PBE0-D3(BJ)/SMD//B3LYP-D4 predicts that HCl-mediated Al–N bond scission in the AlN model cluster AlCl2(H2O)-NHAl(OH)2(H2O) in water (3 further explicit waters, etchant at 1 mol/L, its parts already together, a path on which the metal first binds the new group) (remark: this method missed its lab check; a structure keeps a stray imaginary mode; the metal has fewer neighbors than in many solids, so may react far more easily than its film; the metal may hold too few waters; ωB97M-V's barriers on metals are below measured ones; forms with a further bridge, which can be much lower, were left out) has a Gibbs energy barrier at 25 °C (largest rise from the reactants or any minimum reached first) of 80.5 kJ/mol and a log10 of the Eyring rate per bond in s⁻¹ (25 °C, 1 mol/L of preassociated etchant) of -1.3.
ωB97M-V/SMD//B3LYP-D4 gives water-induced Si–O bond scission in aqueous SiF3-OSiH3 (a molecular model of SiO2) (6 further explicit waters, in pure water, an alternative to the lowest path found, associative path) (remark: this method missed its lab check; rough, as a constrained structure stands in for a saddle) a Gibbs energy barrier at 25 °C (largest rise from the reactants or any minimum reached first) of 31.7 kJ/mol.
PBE0-D3(BJ)/SMD//B3LYP-D4 gives the Ti–O bond-breaking reaction with two HF in aqueous etching of TiO2, modeled by the Ti(OH)3-OTi(OH)3 cluster (3 further explicit waters, etchant at 1 mol/L, its parts already together, a path on which the metal first binds the new group) (remark: this method missed its lab check; the metal has fewer neighbors than in many solids, so may react far more easily than its film; the metal may hold too few waters; ωB97M-V's barriers on metals are below measured ones; forms with a further bridge, which can be much lower, were left out) a Gibbs energy barrier at 25 °C (largest rise from the reactants or any minimum reached first) of 46.7 kJ/mol and a log10 of the Eyring rate per bond in s⁻¹ (25 °C, 1 mol/L of preassociated etchant) of 4.6.
ωB97M-V/C-PCM//B3LYP-D4 predicts that the cleavage of the Sn–O bond by H2O2 (O–O bond retained) in water for the Sn(OH)2F-OSn(OH)3 cluster model of SnO2 (3 further explicit waters, etchant at 1 mol/L, an alternative to the lowest path found, a path on which the metal first binds the new group) (remark: this method missed its lab check; the metal has fewer neighbors than in many solids, so may react far more easily than its film; the metal may hold too few waters; ωB97M-V's barriers on metals are below measured ones; forms with a further bridge, which can be much lower, were left out) has a Gibbs energy barrier at 25 °C (largest rise from the reactants or any minimum reached first) of 72.8 kJ/mol.
DLPNO-CCSD(T)/CBS//B3LYP-D4 plus ωB97M-V/SMD solvation predicts that the aqueous oxidation of the Si-Si bond of Si(SiH3)(OH)2-SiH3 (a cluster model of silicon) by HO2⁻ (1 further explicit water, etchant at 1 mol/L, multistep oxidation) (remark: this method missed its lab check; rough, as its top isn't a saddle; with so few waters the barrier may be far off) has a Gibbs energy barrier at 25 °C (largest rise from the reactants or any minimum reached first) of 29.4 kJ/mol and a log10 of the Eyring rate per bond in s⁻¹ (25 °C, 1 mol/L of etchant) of 7.6.
LC-ωPBE-D3(BJ)/SMD//B3LYP-D4 predicts that H3PO4-mediated Hf–O bond scission in the HfO2 model cluster Hf(OH)3-OHf(OH)3 in water (2 further explicit waters, etchant at 1 mol/L, a path on which the metal first binds the new group) (remark: this method missed its lab check; the metal has fewer neighbors than in many solids, so may react far more easily than its film; the metal may hold too few waters; ωB97M-V's barriers on metals are below measured ones; forms with a further bridge, which can be much lower, were left out) has a Gibbs energy barrier at 25 °C (largest rise from the reactants or any minimum reached first) of 50.5 kJ/mol and a log10 of the Eyring rate per bond in s⁻¹ (25 °C, 1 mol/L of etchant) of 3.9.
r²SCAN-D4/SMD//B3LYP-D4 gives the aqueous oxidation of the Si-Si bond of SiH(NH2)2-SiH3 (a cluster model of silicon-rich nitride) by HO2⁻ (3 further explicit waters, etchant at 1 mol/L, multistep oxidation) (remark: this method missed its lab check; probably overstates the barrier, as another protonated group would leave first) a Gibbs energy barrier at 25 °C (largest rise from the reactants or any minimum reached first, even off the path) of 23.4 kJ/mol and a log10 of the Eyring rate per bond in s⁻¹ (25 °C, 1 mol/L of etchant) of 8.7.
r²SCAN-D4/SMD//B3LYP-D4 gives aqueous H2O2/H3O⁺ oxidation of the Ge-Si bond in the SiGe model cluster GeH2(SiH3)-SiH3 (3 further explicit waters, etchant at 1 mol/L, its parts already together, one-step oxidation) (remark: this method missed its lab check; another saddle is lower in this method; ωB97M-V's barriers for Ge and SiGe are far above those from measured etch rates) a Gibbs energy barrier at 25 °C (largest rise from the reactants or any minimum reached first) of 97.6 kJ/mol and a log10 of the Eyring rate per bond in s⁻¹ (25 °C, 1 mol/L of preassociated etchant) of -4.3.
r²SCAN-D4/SMD//B3LYP-D4 predicts that water-induced Ge–Se bond scission in aqueous GeH2(OH)-SeGeH3 (a molecular model of GeSe) (3 further explicit waters, in pure water, direct path with no adduct) (remark: this method missed its lab check) has a Gibbs energy barrier at 25 °C (largest rise from the reactants or any minimum reached first) of 62.9 kJ/mol and a log10 of the Eyring rate per bond in s⁻¹ (25 °C, in pure water) of 1.8.
LC-ωPBE-D3(BJ)/SMD//B3LYP-D4 gives the wet-chemical oxidation by aqueous ClO⁻ of the Si-Si bond of SiHF-Si on a Si(100)-like edge of a 10-atom Si cage cluster passivated with H (3 further explicit waters, etchant at 1 mol/L, multistep oxidation) (remark: this method missed its lab check; only the oxidant's O transfer was searched, and its Cl transfer may be much faster) a Gibbs energy barrier at 25 °C (largest rise from the reactants or any minimum reached first) of 48.4 kJ/mol and a log10 of the Eyring rate per bond in s⁻¹ (25 °C, 1 mol/L of etchant) of 4.3.
r²SCAN-D4/SMD//B3LYP-D4 predicts that aqueous silicon–hydrogen bond oxidation in the Si(SiH3)3–H cluster model of Si with H2O2 as the oxidizer (4 further explicit waters, etchant at 1 mol/L, multistep oxidation) (remark: this method missed its lab check) has a Gibbs energy barrier at 25 °C (largest rise from the reactants or any minimum reached first) of 102.9 kJ/mol and a log10 of the Eyring rate per bond in s⁻¹ (25 °C, 1 mol/L of etchant) of -5.2.
r²SCAN-D4/SMD//B3LYP-D4 gives the aqueous cleavage of the Si-O bond of Si(OSiH3)(OH)2-OH (a cluster model of SiO2) by acid hydrolysis with H3O⁺ (3 further explicit waters, etchant at 1 mol/L, associative path) (remark: this method missed its lab check; probably too high, as the hydronium must stay beside the bond) a Gibbs energy barrier at 25 °C (largest rise from the reactants or any minimum reached first) of 66.2 kJ/mol and a log10 of the Eyring rate per bond in s⁻¹ (25 °C, 1 mol/L of etchant) of 1.2.
r²SCAN-D4/SMD//B3LYP-D4 predicts that F⁻-induced Zr–O bond scission in the ZrO2 model cluster Zr(OH)3-OZr(OH)3 in water (6 further explicit waters, etchant at 1 mol/L, an alternative to the lowest path found, a path on which the metal first binds the new group) (remark: this method missed its lab check; the metal has fewer neighbors than in many solids, so may react far more easily than its film; the metal may hold too few waters; ωB97M-V's barriers on metals are below measured ones; forms with a further bridge, which can be much lower, were left out) has a Gibbs energy barrier at 25 °C (largest rise from the reactants or any minimum reached first) of 50.3 kJ/mol.
ωB97M-V/SMD//B3LYP-D4 gives the aqueous reaction Si(NH2)2(OH)-N(SiH3)2 + F⁻ + NH4⁺ (Si–N cleavage, silicon nitride cluster model) (3 further explicit waters, etchant at 1 mol/L, its parts already together, associative path) (remark: this method missed its lab check; probably overstates the barrier, as another protonated group would leave first; ωB97M-V's Si-N barriers are far below those from measured etch rates) a Gibbs energy barrier at 25 °C (largest rise from the reactants or any minimum reached first) of 74.6 kJ/mol and a log10 of the Eyring rate per bond in s⁻¹ (25 °C, 1 mol/L of preassociated etchant) of -0.3.
r²SCAN-D4/SMD//B3LYP-D4 predicts that the HCl-assisted oxidation by H2O2 in water of the Si-Ge bond in a SiH(GeH3)(OH)-GeH3 cluster representing SiGe (3 further explicit waters, etchant at 1 mol/L, its parts already together, multistep oxidation) (remark: this method missed its lab check; ωB97M-V's barriers for Ge and SiGe are far above those from measured etch rates) has a Gibbs energy barrier at 25 °C (largest rise from the reactants or any minimum reached first) of 53.8 kJ/mol and a log10 of the Eyring rate per bond in s⁻¹ (25 °C, 1 mol/L of preassociated etchant) of 3.4.
LC-ωPBE-D3(BJ)/SMD//B3LYP-D4 predicts that Si-C bond scission in Si(OSiH3)2(OH)-CH3 (low-k SiCOH cluster model) by aqueous OH⁻ in the presence of N(CH3)4⁺ (3 further explicit waters, etchant at 1 mol/L, its parts already together, associative path) (remark: this method missed its lab check; B3LYP-D4 and ωB97M-V disagree, so the saddle may be misplaced) has a Gibbs energy barrier at 25 °C (largest rise from the reactants or any minimum reached first) of 154.1 kJ/mol and a log10 of the Eyring rate per bond in s⁻¹ (25 °C, 1 mol/L of preassociated etchant) of -14.2.
ωB97M-V/C-PCM//B3LYP-D4 gives NH3-mediated hydrolytic cleavage of the Si–H bond of Si(OH)3-H in water (3 further explicit waters, etchant at 1 mol/L, an alternative to the lowest path found, associative path) (remark: this method missed its lab check) a Gibbs energy barrier at 25 °C (largest rise from the reactants or any minimum reached first) of 85.1 kJ/mol.
LC-ωPBE-D3(BJ)/SMD//B3LYP-D4 predicts that H3PO4-mediated Sn–O bond scission in the SnO2 model cluster Sn(OH)3-OSn(OH)3 in water (6 further explicit waters, etchant at 1 mol/L, a path on which the metal first binds the new group) (remark: this method missed its lab check; the metal has fewer neighbors than in many solids, so may react far more easily than its film; the metal may hold too few waters; ωB97M-V's barriers on metals are below measured ones; forms with a further bridge, which can be much lower, were left out) has a Gibbs energy barrier at 25 °C (largest rise from the reactants or any minimum reached first) of 70.2 kJ/mol and a log10 of the Eyring rate per bond in s⁻¹ (25 °C, 1 mol/L of etchant) of 0.5.
r²SCAN-D4/SMD//B3LYP-D4 gives aqueous-phase Ge-O bond scission by H3PO4 in the SiGe oxide model cluster Ge(OH)3-OSiH3 (4 further explicit waters, etchant at 1 mol/L, an alternative to the lowest path found, associative path) (remark: this method missed its lab check) a Gibbs energy barrier at 25 °C (largest rise from the reactants or any minimum reached first) of 49.4 kJ/mol.
LC-ωPBE-D3(BJ)/SMD//B3LYP-D4 predicts that HF2⁻-mediated Ge–O bond scission in the GeO2 model cluster Ge(OH)F2-OGe(OH)3 in water (3 further explicit waters, etchant at 1 mol/L, an alternative to the lowest path found, associative path) (remark: this method missed its lab check) has a Gibbs energy barrier at 25 °C (largest rise from the reactants or any minimum reached first) of 38.2 kJ/mol.
PBE0-D3(BJ)/SMD//B3LYP-D4 gives the aqueous cleavage of the Ge-Ge bond of Ge(GeH3)2(OH)-GeH3 (a cluster model of germanium) by F⁻ with NH4⁺ (3 further explicit waters, etchant at 1 mol/L, its parts already together, direct path with no adduct) (remark: this method missed its lab check; ωB97M-V's barriers for Ge and SiGe are far above those from measured etch rates) a Gibbs energy barrier at 25 °C (largest rise from the reactants or any minimum reached first) of 127.1 kJ/mol and a log10 of the Eyring rate per bond in s⁻¹ (25 °C, 1 mol/L of preassociated etchant) of -9.5.
r²SCAN-D4/SMD//B3LYP-D4 predicts that the aqueous cleavage of the Si-Sb bond of SiH2(OH)-SbH2 (a cluster model of antimony-doped silicon) by OH⁻ with N(CH3)4⁺ (3 further explicit waters, etchant at 1 mol/L, its parts already together, an alternative to the lowest path found, associative path) (remark: this method missed its lab check) has a Gibbs energy barrier at 25 °C (largest rise from the reactants or any minimum reached first) of 61.7 kJ/mol.
ωB97M-V/SMD//B3LYP-D4 gives the cleavage of the Si-C bond of SiF3-CH2F by water in aqueous solution, with SiF3-CH2F as a cluster model of a low-k film as made or after a plasma (3 further explicit waters, in pure water, associative path) (remark: this method missed its lab check) a Gibbs energy barrier at 25 °C (largest rise from the reactants or any minimum reached first) of 130.2 kJ/mol and a log10 of the Eyring rate per bond in s⁻¹ (25 °C, in pure water) of -10.0.